Simulation summary

Compound, Case, Method, Remark, Reaction energy at infinite separation of the adsorbed species [eV]
bond scission of adsorbed RuH(PF3)3 that gives Ru(PF3)3* and H* on ruthenium (0001), -, RPBE//rev-vdW-DF2, this method puts whole depositions too far uphill, -0.12
the reaction CH3OH* + F* → CH3O* + HF* on Mo(110) precovered with 7.1 F per nm², 1.12 nm² cell, rev-vdW-DF2, "not checked against measurements; the layer rearranges into a higher form than its reference, and a lower one may exist; an adsorbed state may be short-lived", 0.02